Calculated properties

Compound; Space group; System; Method; Remark; Formation energy [eV]
tetragonal ZrTiPd; P4/mmm; neutral zirconium vacancy (V_Zr), 54-site supercell, all Δμ = 0 relative to the elemental phases; r²SCAN; -; 3.26
tetragonal Ti2Ir9Ni; P4/mmm; neutral hydrogen interstitial defect (H_i), 48-site supercell, all Δμ = 0 relative to the elemental phases; HSE06; doubtful: it includes the strain energy of another functional's geometry; 0.05
triclinic Ta6WC7; P-1; neutral carbon vacancy (V_C) (site 2 of 4), 42-site supercell, all Δμ = 0 relative to the elemental phases; optPBE-vdW; doubtful: it includes the strain energy of another functional's geometry; 0.62
Sc8C2O; C2/m; neutral H interstitial, 33-atom cell, from the pure elements; HSE06; doubtful: it includes the strain energy of another functional's geometry; -0.74
MoN; Pm-3m; neutral B interstitial, 24-atom cell, Mo-rich; r²SCAN; -; -0.25
rhombohedral ScMo2Fe9; R-3m; neutral iron vacancy (V_Fe) (7-fold site), 36-site supercell, all Δμ = 0 relative to the elemental phases; r²SCAN; doubtful: it includes the strain energy of another functional's geometry; 1.20
trigonal YbCd2Sb2; P-3m1; neutral helium interstitial defect (He_i), 30-site supercell, all Δμ = 0 relative to the elemental phases; PET-OMat-S (machine-learned potential); doubtful: it relaxed to a cell whose proportions differ from the given one's by over 8%; 0.14
Ta2WMo2Si3; C2/c; neutral Mo-on-Si antisite (next to 4 Mo, 2 Si and 4 Ta), 32-atom cell, from the pure elements; r²SCAN; -; 3.09
cubic Tl2VF6; Fm-3m; neutral vanadium vacancy (Vac_V), 36-site supercell, all Δμ = 0 relative to the elemental phases; optB88-vdW; doubtful: it includes the strain energy of another functional's geometry; 9.98
trigonal Ga3AlN3P; P3m1; neutral gallium vacancy (V_Ga) (site 4 of 6), 48-site supercell, all Δμ = 0 relative to the elemental phases; PBEsol; -; 5.40
monoclinic Mg3In2SnO8; Cm; neutral oxygen vacancy (V_O) (site 2 of 8), 28-site supercell, all Δμ = 0 relative to the elemental phases; HSE06; -; 4.54
trigonal Ta5MoN6; P31m; neutral tantalum vacancy (V_Ta) (6-fold site), 36-site supercell, all Δμ = 0 relative to the elemental phases; r²SCAN; -; 1.90
hexagonal HfMn6Ge6; P6/mmm; neutral manganese on the germanium site (Mn_Ge) (site 1 of 3), 39-site supercell, all Δμ = 0 relative to the elemental phases; r²SCAN; -; 1.42
hexagonal La3Y2Sn3; P63/mcm; neutral yttrium interstitial (Y_i), 32-site supercell, all Δμ = 0 relative to the elemental phases; rMS-RPBEl; doubtful: it includes the strain energy of another functional's geometry; 1.47
monoclinic Co6Hf2ZrSi6; C2/m; neutral hafnium vacancy (V_Hf), 30-site supercell, all Δμ = 0 relative to the elemental phases; HSE06; doubtful: it includes the strain energy of another functional's geometry; 4.39
monoclinic GaAl3N4; Cc; neutral nitrogen vacancy (V_N) (site 4 of 4), 32-site supercell, all Δμ = 0 relative to the elemental phases; r²SCAN; -; 5.52
Hf5Rh4Cu; P4/mmm; neutral Cu-on-Rh antisite (next to 1 Cu, 8 Hf and 5 Rh), 40-atom cell, from the pure elements; PET-OMat-S (machine-learned potential); -; 1.46
YScInN3; P2/m; neutral In-on-Y antisite, 24-atom cell, from the pure elements; r2SCAN+D3(BJ); -; 4.02
zinc-blende GaN; F-43m; neutral N vacancy, 32-atom cell, Ga-rich; PBEsol; -; 2.72
tetragonal HfZr4TiSi4; P4/m; neutral zirconium vacancy (V_Zr), 30-site supercell, all Δμ = 0 relative to the elemental phases; PBEsol; -; 4.33
trigonal Ti6CN; P-31c; neutral nitrogen interstitial (N_i), 48-site supercell, all Δμ = 0 relative to the elemental phases; SG4; doubtful: it includes the strain energy of another functional's geometry; -4.04
NpGe3; P4/mmm; neutral O interstitial, 32-atom cell, Ge-rich; PBEsol; -; -0.95
CaMgF4; C2/c; neutral Ca vacancy, 24-atom cell, from the pure elements; WC; doubtful: it includes the strain energy of another functional's geometry; 14.17
monoclinic CsKAgSb; P21/m; neutral silver on the potassium site (Ag_K), 32-site supercell, all Δμ = 0 relative to the elemental phases; PBEsol; -; 1.39
Hf5ZrC3N3; P3m1; neutral Hf vacancy (site 5 of 5), 36-atom cell, from the pure elements; r²SCAN; -; 2.81
monoclinic Mo10Si5P; C2; neutral molybdenum on the silicon site (Mo_Si) (next to 10 Mo), 32-site supercell, all Δμ = 0 relative to the elemental phases; PBEsol; -; 2.02
hexagonal Mg6CuGa2; P-62m; neutral magnesium vacancy (V_Mg) (12-fold site), 27-site supercell, all Δμ = 0 relative to the elemental phases; LDA; -; 1.05
monoclinic Ga3Al2P3Sb2; Cm; neutral copper interstitial defect (Cu_i), 30-site supercell, all Δμ = 0 relative to the elemental phases; r2SCAN+D3(BJ)+SOC; doubtful: it includes the strain energy of another functional's geometry; 2.00
tetragonal TlCuMnSe2; I-4m2; neutral selenium vacancy (V_Se), 25-site supercell, all Δμ = 0 relative to the elemental phases; r2SCAN+rVV10; "not the ground state; doubtful: it includes the strain energy of another functional's geometry"; 3.29
orthorhombic Sn3Ge5; Pmm2; neutral germanium vacancy (V_Ge) (site 3 of 3), 32-atom simulation cell, Sn-rich chemical potentials; r²SCAN; -; 1.42
orthorhombic Ag2TeS; Cmc21; neutral hydrogen interstitial defect (H_i), 32-site supercell, all Δμ = 0 relative to the elemental phases; r²SCAN; -; 0.33
Ga5AlP2As4; P3m1; neutral P interstitial, 36-atom cell, from the pure elements; r²SCAN; -; 3.04